Calculated properties

| compound | space group | case | theory | remark | result |
|---|---|---|---|---|---|
| c-In₂O₃ | - | Cr on the In site (Cr_{In}), indium site of point symmetry C2, charge-neutral, total spin moment 3 μ_B per defect, defect density 1e20 cm⁻³ | r2SCAN + T-matrix and Boltzmann transport | this method missed its lab check; leaves out scattering by the defect's spin or reorientation | lattice thermal conductivity κ_L at room temperature in the mass-only approximation for defect scattering 13.1 W m⁻¹ K⁻¹; LTC at room temperature with the defect modelled solely by changes in interatomic force constants 13.1 W m⁻¹ K⁻¹ |
| wurtzite ZnO | P6₃mc, #186 | C at an interstitial site (Cᵢ), 1 × 10²⁰ cm⁻³ defects in the +1 charge state, 1 unpaired electron each, excluding scattering by free carriers | PBEsol (partly with r2SCAN force constants) + T-matrix and Boltzmann transport | the same calculation in r2SCAN missed its lab check on dopants that give free carriers; the defect's scattering is probably a little low; leaves out scattering by the defect's spin or reorientation; from a small supercell, whose images affect the defect strongly; rough, as an atom is too loosely held to be harmonic | κ_L (⊥ c, 300 K) 28.7 W m⁻¹ K⁻¹; phonon thermal conductivity parallel to the c-axis at room temperature 31.1 W m⁻¹ K⁻¹ |
| alpha-Ga2O3 | R-3c | Cu on Ga's site, neutral, 2 unpaired electrons, averaged over directions | PBEsol (partly with r2SCAN force constants) + T-matrix and Boltzmann transport | the same calculation in r2SCAN missed its lab check; leaves out scattering by the defect's spin or reorientation | k_L (300 K, defect conc. 1e17 cm⁻³) 15.3 W m⁻¹ K⁻¹; lattice thermal conductivity (LTC) with 1 × 10^18 defects/cm^3 at room temperature 15.2 W m⁻¹ K⁻¹; lattice thermal conductivity at room temperature for a defect concentration of 1 × 10¹⁹ cm⁻³ 15.2 W m⁻¹ K⁻¹; phononic thermal conductivity at room temperature with 1 × 10²⁰ defects per cubic centimeter 15.0 W m⁻¹ K⁻¹; κ_L at room temperature with 1 × 10²¹ defects/cm³ 13.5 W m⁻¹ K⁻¹ |
| zinc-blende SiC | - | Li on the C site (Li_{C}), charge state +1, 2 unpaired electrons, off-site Li resembling a vacancy-interstitial pair, free-carrier scattering neglected | HSE06 (partly with r2SCAN force constants) + T-matrix and Boltzmann transport | the same calculation in r2SCAN missed its lab check on dopants that give free carriers; the defect's scattering is probably a little low; leaves out scattering by the defect's spin or reorientation; may not be converged in the phonon mesh; from a small supercell, whose images affect the defect strongly; rough, as a distortion around the defect is nearly unstable | k_L (300 K, defect conc. 1e17 cm⁻³) 523 W m⁻¹ K⁻¹; lattice thermal conductivity (LTC) with 1 × 10^18 defects/cm^3 at room temperature 456 W m⁻¹ K⁻¹; lattice thermal conductivity at room temperature for a defect concentration of 1 × 10¹⁹ cm⁻³ 283 W m⁻¹ K⁻¹; phononic thermal conductivity at room temperature with 1 × 10²⁰ defects per cubic centimeter 89.7 W m⁻¹ K⁻¹ |
| diamond-cubic Ge | - | B at an interstitial site (Bᵢ), 1×10²⁰ cm⁻³ of defects in the -1 charge state, neglecting phonon-carrier scattering | PBEsol (partly with r2SCAN force constants) + T-matrix and Boltzmann transport | the same calculation in r2SCAN missed its lab check on dopants that give free carriers; rough, as its electronic state depends on the k-points; the host's gap nearly or wholly closes in this functional; sensitive to a small gap between the defect's levels | lattice thermal conductivity κ_L at room temperature for a boundary mean free path of 20 nm 5.13 W m⁻¹ K⁻¹; lattice thermal conductivity κ_L at room temperature for a boundary mean free path of 100 nm 8.64 W m⁻¹ K⁻¹; lattice thermal conductivity κ_L at room temperature for a boundary mean free path of 1000 nm 13.5 W m⁻¹ K⁻¹ |
| zinc-blende ZnSe | - | P on the Zn site (P_{Zn}), +1 charge state, excluding phonon scattering by free carriers | HSE06 (partly with r2SCAN force constants) + T-matrix and Boltzmann transport | the same calculation in r2SCAN missed its lab check on dopants that give free carriers; the defect's scattering is probably a little low; from a small supercell, whose images affect the defect strongly; rough, as an atom is too loosely held to be harmonic | k_L (300 K, defect conc. 1e17 cm⁻³) 17.3 W m⁻¹ K⁻¹; lattice thermal conductivity (LTC) with 1 × 10^18 defects/cm^3 at room temperature 16.3 W m⁻¹ K⁻¹; lattice thermal conductivity at room temperature for a defect concentration of 1 × 10¹⁹ cm⁻³ 13.3 W m⁻¹ K⁻¹; phononic thermal conductivity at room temperature with 1 × 10²⁰ defects per cubic centimeter 7.05 W m⁻¹ K⁻¹; κ_L at room temperature with 1 × 10²¹ defects/cm³ 2.05 W m⁻¹ K⁻¹ |
| beta-Si3N4 | P63/m | interstitial Fe, neutral, 2 unpaired electrons, 1e20 defects/cm³, averaged over directions | HSE06 (partly with r2SCAN force constants) + T-matrix and Boltzmann transport | the same calculation in r2SCAN missed its lab check; leaves out scattering by the defect's spin or reorientation; may not be converged in the phonon mesh; this method makes the pure crystal's conductivity far too high | κ_lat at room temperature with defect-induced IFC changes alone (defect mass set to zero) 138 W m⁻¹ K⁻¹ |
| zinc telluride | - | B dopant on a Zn site, charge +1, no free-carrier scattering, 1e20 defects/cm³ | HSE06 (partly with r2SCAN force constants) + T-matrix and Boltzmann transport | the same calculation in r2SCAN missed its lab check on dopants that give free carriers; the defect's scattering is probably a little low | lattice thermal conductivity κ_L at room temperature for a boundary mean free path of 20 nm 2.44 W m⁻¹ K⁻¹; lattice thermal conductivity κ_L at room temperature for a boundary mean free path of 100 nm 4.90 W m⁻¹ K⁻¹; lattice thermal conductivity κ_L at room temperature for a boundary mean free path of 1000 nm 9.61 W m⁻¹ K⁻¹ |
| wurtzite AlN | - | Fe at an interstitial site (Feᵢ), orientation-averaged, 1E20 defects/cm3, defect charge +3 e, 1 unpaired e⁻, free-carrier scattering not included | PBEsol (partly with r2SCAN force constants) + T-matrix and Boltzmann transport | the same calculation in r2SCAN missed its lab check on dopants that give free carriers; the defect's scattering is probably a little low; leaves out scattering by the defect's spin or reorientation | κ_lat at room temperature with defect-induced IFC changes alone (defect mass set to zero) 170 W m⁻¹ K⁻¹ |
| AlSb | F4̄3m, #216 | Co on the Al site (Co_{Al}), charge state -1, 3 unpaired electrons, free-carrier scattering neglected | PBEsol (partly with r2SCAN force constants) + T-matrix and Boltzmann transport | the same calculation in r2SCAN missed its lab check on dopants that give free carriers; the defect's scattering is probably a little low; leaves out scattering by the defect's spin or reorientation | k_L (300 K, defect conc. 1e17 cm⁻³) 40.8 W m⁻¹ K⁻¹; lattice thermal conductivity (LTC) with 1 × 10^18 defects/cm^3 at room temperature 40.7 W m⁻¹ K⁻¹; lattice thermal conductivity at room temperature for a defect concentration of 1 × 10¹⁹ cm⁻³ 39.7 W m⁻¹ K⁻¹; phononic thermal conductivity at room temperature with 1 × 10²⁰ defects per cubic centimeter 32.9 W m⁻¹ K⁻¹; κ_L at room temperature with 1 × 10²¹ defects/cm³ 16.7 W m⁻¹ K⁻¹ |
| wurtzite BeO | P63mc | C on Be's site, charge -2, C relaxed off the site, like an interstitial beside a vacancy, no free-carrier scattering, 1e20 defects/cm³, averaged over directions | r2SCAN + T-matrix and Boltzmann transport | this method missed its lab check on dopants that give free carriers; the defect's scattering is probably a little low | LTC at room temperature with the defect modelled solely by changes in interatomic force constants 122 W m⁻¹ K⁻¹ |
| zinc-blende GaP | - | Cr on the Ga site (Cr_{Ga}), charge state -1, 4 unpaired electrons, free-carrier scattering neglected | PBEsol (partly with r2SCAN force constants) + T-matrix and Boltzmann transport | the same calculation in r2SCAN missed its lab check on dopants that give free carriers; the defect's scattering is probably a little low; leaves out scattering by the defect's spin or reorientation; rough, as its electronic state depends on the k-points; sensitive to a small gap between the defect's levels | k_L (300 K, defect conc. 1e17 cm⁻³) 95.1 W m⁻¹ K⁻¹; lattice thermal conductivity (LTC) with 1 × 10^18 defects/cm^3 at room temperature 84.3 W m⁻¹ K⁻¹; lattice thermal conductivity at room temperature for a defect concentration of 1 × 10¹⁹ cm⁻³ 52.8 W m⁻¹ K⁻¹; phononic thermal conductivity at room temperature with 1 × 10²⁰ defects per cubic centimeter 21.0 W m⁻¹ K⁻¹; κ_L at room temperature with 1 × 10²¹ defects/cm³ 6.51 W m⁻¹ K⁻¹ |
| diamond cubic Si | - | substitutional Sr dopant (Sr_{Si}), q = +1, spin 1/2, with off-center relaxation of Sr, defects at 1×10²⁶ m⁻³, phonon-electron scattering omitted | PBEsol (partly with r2SCAN force constants) + T-matrix and Boltzmann transport | the same calculation in r2SCAN missed its lab check on dopants that give free carriers; leaves out scattering by the defect's spin or reorientation; rough, as its spin state depends on the k-points; rough, as an atom is too loosely held to be harmonic; rough, as it relaxed to another structure than r2SCAN's; that move may be an artifact of one k-point; sensitive to a small gap between the defect's levels | lattice thermal conductivity κ_L at room temperature in the mass-only approximation for defect scattering 77.8 W m⁻¹ K⁻¹; LTC at room temperature with the defect modelled solely by changes in interatomic force constants 34.4 W m⁻¹ K⁻¹ |
| C | Fd3̄m, #227 | substitutional Mo dopant (Mo_{C}), charge state +2, off-center Mo, free-carrier scattering neglected | PBEsol (partly with r2SCAN force constants) + T-matrix and Boltzmann transport | the same calculation in r2SCAN missed its lab check on dopants that give free carriers; rough, as it's largely extrapolated to long waves; from a small supercell, whose images affect the defect strongly | κ_L at room temperature with 1 × 10²¹ defects/cm³ 115 W m⁻¹ K⁻¹ |
| B3 AlAs | - | Ni on the Al site (Ni_{Al}), charge-neutral, N↑ − N↓ = 3 | PBEsol (partly with r2SCAN force constants) + T-matrix and Boltzmann transport | the same calculation in r2SCAN missed its lab check; leaves out scattering by the defect's spin or reorientation | k_L (300 K, defect conc. 1e17 cm⁻³) 70.5 W m⁻¹ K⁻¹; lattice thermal conductivity (LTC) with 1 × 10^18 defects/cm^3 at room temperature 70.1 W m⁻¹ K⁻¹; lattice thermal conductivity at room temperature for a defect concentration of 1 × 10¹⁹ cm⁻³ 66.1 W m⁻¹ K⁻¹; phononic thermal conductivity at room temperature with 1 × 10²⁰ defects per cubic centimeter 46.6 W m⁻¹ K⁻¹; κ_L at room temperature with 1 × 10²¹ defects/cm³ 20.0 W m⁻¹ K⁻¹ |
| zinc-blende GaAs | F-43m | interstitial Cl, charge +1, no free-carrier scattering | HSE06 (partly with r2SCAN force constants) + T-matrix and Boltzmann transport | the same calculation in r2SCAN missed its lab check on dopants that give free carriers; the defect's scattering is probably a little low; from a small supercell, whose images affect the defect strongly; rough, as an atom is too loosely held to be harmonic | k_L (300 K, defect conc. 1e17 cm⁻³) 46.1 W m⁻¹ K⁻¹; lattice thermal conductivity (LTC) with 1 × 10^18 defects/cm^3 at room temperature 45.3 W m⁻¹ K⁻¹; lattice thermal conductivity at room temperature for a defect concentration of 1 × 10¹⁹ cm⁻³ 40.2 W m⁻¹ K⁻¹; phononic thermal conductivity at room temperature with 1 × 10²⁰ defects per cubic centimeter 24.5 W m⁻¹ K⁻¹; κ_L at room temperature with 1 × 10²¹ defects/cm³ 10.3 W m⁻¹ K⁻¹ |
| wurtzite GaN | - | Re on the Ga site (Re_{Ga}), charge state +2, 2 unpaired electrons, free-carrier scattering neglected, defect concentration 1 × 10²⁰ cm⁻³ | r2SCAN + T-matrix and Boltzmann transport | this method missed its lab check on dopants that give free carriers; the defect's scattering is probably a little low; leaves out scattering by the defect's spin or reorientation | κ_L (⊥ c, 300 K) 91.3 W m⁻¹ K⁻¹; phonon thermal conductivity parallel to the c-axis at room temperature 86.6 W m⁻¹ K⁻¹ |
| rock-salt MgO | - | Ti on the Mg site (Ti_{Mg}), 1 × 10²⁰ cm⁻³ defects in the +1 charge state, 1 unpaired electron each, excluding scattering by free carriers | r2SCAN + T-matrix and Boltzmann transport | this method missed its lab check on dopants that give free carriers; the defect's scattering is probably a little low; leaves out scattering by the defect's spin or reorientation | LTC at room temperature with the defect modelled solely by changes in interatomic force constants 50.2 W m⁻¹ K⁻¹ |
| rutile SnO2 | P42/mnm | Fe on Sn's site, charge -1, 5 unpaired electrons, no free-carrier scattering, 1e20 defects/cm³, averaged over directions | PBEsol (partly with r2SCAN force constants) + T-matrix and Boltzmann transport | the same calculation in r2SCAN missed its lab check on dopants that give free carriers; the defect's scattering is probably a little low; leaves out scattering by the defect's spin or reorientation | lattice thermal conductivity κ_L at room temperature for a boundary mean free path of 20 nm 10.4 W m⁻¹ K⁻¹; lattice thermal conductivity κ_L at room temperature for a boundary mean free path of 100 nm 19.2 W m⁻¹ K⁻¹; lattice thermal conductivity κ_L at room temperature for a boundary mean free path of 1000 nm 29.0 W m⁻¹ K⁻¹ |
| corundum (Al₂O₃) | - | Fe at an interstitial site (Feᵢ), orientation-averaged, 1E20 defects/cm3, defect charge +3 e, 1 unpaired e⁻, free-carrier scattering not included | HSE06 (partly with r2SCAN force constants) + T-matrix and Boltzmann transport | the same calculation in r2SCAN missed its lab check on dopants that give free carriers; the defect's scattering is probably a little low; leaves out scattering by the defect's spin or reorientation | κ_lat at room temperature with defect-induced IFC changes alone (defect mass set to zero) 28.1 W m⁻¹ K⁻¹ |
| ZnInGaO₄ | R3m, #160 | B at an interstitial site (Bᵢ), orientationally averaged, ordered configuration, +3 charge state, without scattering by free carriers | PBEsol (partly with r2SCAN force constants) + T-matrix and Boltzmann transport | the same calculation in r2SCAN missed its lab check on dopants that give free carriers; the defect's scattering is probably a little low; rough, as it's largely extrapolated to long waves; the real, disordered material conducts heat much less well | κ_L at room temperature with 1 × 10²¹ defects/cm³ 5.37 W m⁻¹ K⁻¹ |
| zinc-blende AlP | F4̄3m, #216 | Ni at an interstitial site (Niᵢ), electrically neutral | r2SCAN + T-matrix and Boltzmann transport | this method missed its lab check; rough, as an atom is too loosely held to be harmonic | k_L (300 K, defect conc. 1e17 cm⁻³) 105 W m⁻¹ K⁻¹; lattice thermal conductivity (LTC) with 1 × 10^18 defects/cm^3 at room temperature 103 W m⁻¹ K⁻¹; lattice thermal conductivity at room temperature for a defect concentration of 1 × 10¹⁹ cm⁻³ 95.2 W m⁻¹ K⁻¹; phononic thermal conductivity at room temperature with 1 × 10²⁰ defects per cubic centimeter 63.2 W m⁻¹ K⁻¹; κ_L at room temperature with 1 × 10²¹ defects/cm³ 22.6 W m⁻¹ K⁻¹ |
| wurtzite InN | - | Y on the In site (Y_{In}), direction-averaged, at a neutral defect density of 1e20 cm^-3 | r2SCAN + T-matrix and Boltzmann transport | this method missed its lab check | lattice thermal conductivity κ_L at room temperature for a boundary mean free path of 20 nm 11.7 W m⁻¹ K⁻¹; lattice thermal conductivity κ_L at room temperature for a boundary mean free path of 100 nm 29.5 W m⁻¹ K⁻¹; lattice thermal conductivity κ_L at room temperature for a boundary mean free path of 1000 nm 59.4 W m⁻¹ K⁻¹ |
| zinc-blende GaSb | F-43m | Mn on Ga's site, charge -1, 5 unpaired electrons, no free-carrier scattering, 1e20 defects/cm³ | PBEsol (partly with r2SCAN force constants) + T-matrix and Boltzmann transport | the same calculation in r2SCAN missed its lab check on dopants that give free carriers; the defect's scattering is probably a little low; leaves out scattering by the defect's spin or reorientation; the host's gap nearly or wholly closes in this functional | LTC at room temperature with the defect modelled solely by changes in interatomic force constants 17.0 W m⁻¹ K⁻¹ |